Simulation summary

The Mn-Ti pair (Mn on Cu's site and Ti on Cu's site) in Cu [Fm-3m] (108-site supercell) was studied in DFT (r2SCAN), where its distance between the manganese and titanium atoms in the most energetically favorable arrangement found equals 3.56 Å.